Calculated properties

Q: What does r2SCAN ΔSCF on r2SCAN+rVV10 geometries give for an N atom (in C4H13N2Zr; bonded to 2 C and Zr; one of 2 alike) of the adsorbed product of the step O-Zr(NMe2)3* → O-ZrH(NMe2)2* + MeN=CH2 (earlier: Zr(NMe2)4 binds at O-H and loses NMe2 as HNMe2) on α-cristobalite SiO2(101) with 4.9 single silanols per nm² (coverage 0.61 per nm²) (remark: not checked against measurements; the product may have lower forms)?
A: The N 1s CLS (reference: N coordinated to 2 C and 1 Zr in a free Zr(NMe2)4 molecule) is 0.17 eV, the ΔE$_{initial}$(N 1s) relative to N bonded to 2 C and Zr in Zr(NMe₂)₄(g) is 0.73 eV and the final-state (screening) part of the N 1s shift (relative to N bonded to 2 C and Zr in gaseous Zr(NMe2)4) is -0.56 eV.

Task: estimate the r2SCAN ΔSCF on r2SCAN+rVV10 geometries result for an N atom (bonded to 2 C and Si, and to Al of the surface) of intact adsorbed SiMe3(NMe2) on OH-terminated amorphous Al$_{2}$O$_{3}$ (7.2 OH nm⁻²) (areal coverage of 0.90 per square nanometer) (remark: not checked against measurements; one small patch, and a learned potential made the glass; the surface is metastable, as it has a lower form).
Answer: N 1s BE shift referenced to N attached to 2 C and one Si in TMSDMA vapor 1.17 eV, initial-state N 1s CLS (ref.: N bonded to 2 C and Si in gas-phase DMATMS) 2.26 eV and N 1s XPS shift, final-state part (ref. N bonded to 2 C and 1 Si in SiMe3(NMe2) gas) -1.09 eV

Task: estimate the PBEsol ΔSCF on HSE06 geometries result for an N atom (bonded to 3 Si at 1.65 to 1.76 Å; 3.0 Å from the defect's centre; 5.5 Å into the amorphous Si3N4 from the interface at the metal face (0001) of Al0.25Ga0.75N) at an N vacancy (charge +1; 3.4 Å into the amorphous Si3N4 from the interface at the metal face (0001) of Al0.25Ga0.75N) in a stack of Si3N4 on the polar faces of Al0.25Ga0.75N (remark: atoms' shifts narrowly missed their lab check; one small model of the interface; includes this model's interface dipole).
Answer: ΔBE(N 1s) vs. the interior average of defect-free Al$_{0.25}$Ga$_{0.75}$N 0.44 eV, N 1s ΔBE (initial-state part, ref. mean BE inside Al$_{0.25}$Ga$_{0.75}$N without the defect) -0.23 eV and core-hole relaxation part of the N 1s chemical shift with respect to the mean line inside the defect-free Al$_{0.25}$Ga$_{0.75}$N 0.67 eV

Task: estimate the PBEsol ΔSCF on r2SCAN geometries result for interstitial N in monoclinic HfO2 in P21/c (charge +1, atom: N with 2 O at 1.47 to 1.52 Å and 2 Hf at 2.16 to 2.45 Å, part of the defect) (remark: such values missed their lab check).
Answer: N 1s XPS chemical shift vs. N on the O site (q = -1) 5.29 eV

Q: What does RPBE ΔSCF on r2SCAN+rVV10 geometries give for an N atom (in C2H6N; bonded to 2 C, and to 2 W of the surface) of the adsorbed product of the step SiMe3* → SiMe2* + Me* (earlier: SiMe3(NMe2) dissociates at its bond to NMe2) on bare W(110) slab (areal coverage of 0.88 per square nanometer) (remark: not checked against measurements; the product may have lower forms)?
A: The N 1s core-level shift vs. N bound to 2 C and Si in gas-phase DMATMS after adding the work function of the adsorbate-free surface is -0.33 eV.

Task: estimate the RPBE ΔSCF on r2SCAN+rVV10 geometries result for an N atom (bonded to H, C and N, and to Ru of the surface) of intact adsorbed benzotriazole on bare Ru(0001) slab (areal coverage of 0.99 per square nanometer) (remark: not checked against measurements).
Answer: core-level N 1s binding-energy shift (relative to N bonded to H, C and N in gaseous benzotriazole, after adding the adsorbate-free surface's work function) -1.53 eV

Task: estimate the r2SCAN ΔSCF on r2SCAN+rVV10 geometries result for an N atom (in C6H18N3Ti; bonded to 2 C and Ti; one of 3 alike) of the adsorbed product of the step O-H* + Ti(NMe2)4 → O-Ti(NMe2)3* + HNMe2 on hydroxylated anatase TiO$_{2}$ (001) facet with 4.7 singly coordinated OH groups per nm² (areal coverage of 0.78 per square nanometer) (remark: not checked against measurements; the real surface's full reconstruction is left out; the product may have lower forms).
Answer: N 1s XPS chemical shift vs. N bonded to 2 C and Ti in gas-phase Ti[N(CH3)2]4 0.24 eV, initial-state part of the N 1s shift (relative to N bonded to 2 C and Ti in gaseous Ti(NMe2)4) 1.13 eV and final-state (screening) part of the N 1s shift (relative to N bonded to 2 C and Ti in gaseous Ti(NMe2)4) -0.89 eV

Task: estimate the r2SCAN ΔSCF result for a vacant N site in w-AlN (charge +1, atom: N with 4 Al at 1.86 to 1.92 Å, 3.1 Å from the defect) (remark: such values missed their lab check).
Answer: N 1s core-level binding energy shift from the defect-free crystal 0.56 eV, initial-state N 1s binding-energy shift with respect to the pristine crystal 0.68 eV and final-state contribution to the N 1s core-level shift relative to the perfect crystal -0.12 eV

Q: What does PBEsol ΔSCF on r2SCAN+rVV10 geometries give for an N atom (in H8NSi3; bonded to 3 Si) of reacted trisilylamine (split into H8NSi3 (on O) and H (on Ga)) on amorphous InGaZnO4 with 6.9 OH per nm² (coverage 0.86 per nm²) (remark: not checked against measurements; one small patch, and a learned potential made the glass; the surface is metastable, as it has a lower form; other products may be lower)?
A: The ΔBE(N 1s) vs. gas-phase SiH$_{3}$(NSi$_{2}$H$_{6}$) (reference N bonded to 3 Si) is -1.26 eV.

Task: estimate the r2SCAN ΔSCF result for Al on Zn's site next to N on O's site in wurtzite ZnO in P63mc (charge 0, atom: N with 1 Al at 1.81 Å and 3 Zn at 1.94 to 1.95 Å, part of the defect) (remark: such values missed their lab check).
Answer: N 1s XPS chemical shift vs. N on the O site (q = -1) 0.72 eV, initial-state contribution to the N 1s core-level shift relative to substitutional N on the O site in charge state -1 0.45 eV and core-hole screening contribution to the N 1s binding-energy shift with respect to substitutional N_O with charge -1 0.27 eV

Q: What does PBEsol ΔSCF on HSE06 geometries give for an N atom (bonded to 4 Ga at 1.91 to 1.97 Å; 2.4 Å from the defect's centre; 6.1 Å into the GaN from the interface at the N face (000-1) of GaN) at interstitial H (charge -1; 5.5 Å into the GaN from the interface at the Ga face (0001) of GaN) in a stack of fully strained Al$_{0.25}$Ga$_{0.75}$N epilayer on GaN(0001) (remark: atoms' shifts narrowly missed their lab check; one small model of the interface; the alloy is an ordered stand-in)?
A: The N 1s core-level shift relative to the same atom in the defect-free structure is -0.75 eV, the N 1s binding-energy shift excluding final-state screening, vs. the same atom with no defect is -0.72 eV and the final-state term of ΔE$_{B}$(N 1s) relative to the same atom in the defect-free model is -0.03 eV.

Q: What does HSE06 ΔSCF on r2SCAN+rVV10 geometries give for an N atom (bonded to 2 N) of intact adsorbed benzotriazole on adsorbate-free Si(100) with buckled Si-Si dimers in a p(2×2) arrangement (areal coverage of 0.85 per square nanometer) (remark: not checked against measurements; less sure, as electrons probably drifted into a level that the hole pulls down)?
A: The core-level N 1s binding-energy shift (relative to N bonded to 2 N in gaseous benzotriazole) is -0.68 eV.

Task: estimate the HSE06 ΔSCF on r2SCAN geometries result for a P atom occupying a Si lattice site neighboring a B atom occupying a Si lattice site in β-Si$_{3}$N$_{4}$ (charge 0, atom: N with 1 P at 1.63 Å, 1 Si at 1.76 Å and 1 B at 1.77 Å, 1.6 Å from the defect) (remark: such values missed their lab check).
Answer: N 1s core-level shift relative to the same site in the perfect crystal 0.29 eV and ΔE$_{B}$(N 1s) relative to the perfect-crystal N site average 0.39 eV

Q: What does r2SCAN ΔSCF on r2SCAN+rVV10 geometries give for an N atom (bonded to 2 C and Zr, and to Si of the surface; one of 3 alike) of intact adsorbed ZrCp(NMe2)3 on CoSi$_{2}$(111) (bare, Si-Co-Si termination) (areal coverage of 0.91 per square nanometer) (remark: not checked against measurements)?
A: The N 1s core-level shift with respect to N bound to 2 C and Zr in gaseous ZrCp(NMe2)3 after adding the adsorbate-free surface's work function is 1.39 eV, the initial-state part of the N 1s shift (relative to N bonded to 2 C and Zr in gaseous ZrCp(NMe2)3, after adding the adsorbate-free surface's work function) is 3.46 eV and the final-state (screening) part of the N 1s shift (relative to N bonded to 2 C and Zr in gaseous ZrCp(NMe2)3, after adding the adsorbate-free surface's work function) is -2.07 eV.

Q: What does PBEsol ΔSCF on r2SCAN+rVV10 geometries give for an N atom (bonded to 2 C and Si, and to Al of the surface) of intact adsorbed SiH3(NMe2) on pristine NiAl (110) facet (areal coverage of 1.08 per square nanometer) (remark: not checked against measurements)?
A: The core-level N 1s binding-energy shift (relative to N bonded to 2 C and Si in gaseous SiH3(NMe2), after adding the adsorbate-free surface's work function) is -0.28 eV.

Task: estimate the RPBE ΔSCF on r2SCAN+rVV10 geometries result for an N atom (bonded to 2 H and N; donating an H bond to O) of intact adsorbed N2H4 on Ir(111) slab with a p(2×2) array of O adatoms in threefold fcc positions (¼ monolayer) (areal coverage of 0.98 per square nanometer) (remark: not checked against measurements).
Answer: N 1s core-level shift (CLS) referenced to N with 2 H and one N as neighbors in the free N$_{2}$H$_{4}$ molecule, with the surface's pre-adsorption work function added -1.07 eV